Calculated properties

Q: What does rVV10 give for ZrVS₄ (Cm, monoclinic) (remark: without LO-TO splitting)?
A: The top optical phonon is 368 cm-1.

Q: What does GGA-PBEsol give for RaSrBr4 (R-3m) (remark: without LO-TO splitting)?
A: The top optical phonon is 117 cm-1.

Q: What does HSE give for SrPtSn (P4/nmm) (remark: without LO-TO splitting)?
A: The top optical phonon is 150 cm-1.

Q: What does HSE give for Ir2Si (Fm-3m) (remark: without LO-TO splitting)?
A: The top optical phonon is 386 cm-1.